Computed values

At the r2SCAN+D3(BJ) level, Ba3MoO6 (No. 12) ((010)-plane biaxial strain: +2%, cell clamped out of plane) shows a low-frequency dielectric constant of 42.4.
At the MACE-MPA-0 (machine-learned potential) level, Ag3Hf2Rh (No. 99) shows a V/N of 18.2 A^3/atom.
At the HSEsol level, GePbSi2Sn4 (No. 8) shows a near-Fermi-level density of states (DOS, window half-width ≈ 0.2 eV) of 0.039 states/eV per atom.
According to DFT (PBEsol), W2CuPt (P4/mmm) has a bulk modulus B_0 of 283 GPa.
At the DFT (PBEsol) level, B2CaNi2 (No. 15) shows a bulk modulus B_0 of 144 GPa.
At the DFT (PBEsol) level, MoAuSe4 (P2/m) shows a near-Fermi-level density of states (DOS, window half-width ≈ 0.4 eV) of 0.481 states/eV per atom, a Hill shear modulus of 24.84 GPa, a Young's modulus E in the Hill approximation of 60.79 GPa, a highest phonon frequency at q = 0 for the cell used in the calculation of 269.4 cm-1, a ν_H of 0.223 and a polycrystalline longitudinal elastic wave velocity v_l of 3.026 km s⁻¹.
According to SevenNet-0 (machine-learned potential), Ti2CuPdAl2 (C2/m) has a V/N of 15.4 A^3/atom.
According to MN15, InAl3P3As (Pmm2) has a calculated smallest valence-to-conduction band gap at the same k-point of 3.387 eV.
At the DFT (PBEsol) level, Bi2Mg4RbSb (No. 123) shows a bulk modulus B_0 of 23 GPa.
At the DFT (r2SCAN) level, BaPb3Pt (No. 107) shows a lowest zone-centre optic mode frequency (negative when imaginary) of 39.82 cm-1.
At the hybrid DFT (HSE06) level, Mg2PdPt (No. 65) shows a V/N of 15.6 A^3/atom.
At the hybrid DFT (HSE06) level, In2RuZr6 (No. 189) shows a V/N of 21.9 A^3/atom.
According to DFT (r2SCAN), F6LiV (No. 225) has a lowest zone-centre optic mode frequency (negative when imaginary) of -40.38 cm-1.
According to PET-MAD-S 1.6+D3(BJ) (machine-learned potential), Al2AsInP2 (No. 156) has a second-order elastic constant C44 of 33.29 GPa, a ν_H of 0.275, a calculated Vickers hardness (empirical relation) of 5.764 GPa, a polycrystalline longitudinal elastic wave velocity v_l of 5.739 km s⁻¹, a transverse wave speed c_T in a polycrystalline solid of 3.198 km s⁻¹ and a Debye characteristic temperature from elastic data of 374.6 K.
According to DFT (r2SCAN), CdPRb (No. 187) (remark: without LO-TO splitting) has a maximum zone-center phonon frequency (no LO-TO splitting) of 270 cm-1.
At the DFT (PBEsol) level, BeS2Zn (No. 156) (uniaxial strain ∥ [1-100]: -3%) shows an energy difference ΔE with respect to the unstrained lattice of 5.812 meV per atom and an applied uniaxial stress (σ > 0 for tension) of -3.502 GPa.